Simulation summary

When KCu3Se2 (P-3m1) is calculated with PET-OMAD-S (machine-learned potential), the mean atomic volume is 25 A^3/atom.
We ran DFT (PBEsol) on Fe₃N₂ (#139) (remark: not the ground state) and found that its mean atomic volume is 9 A^3/atom.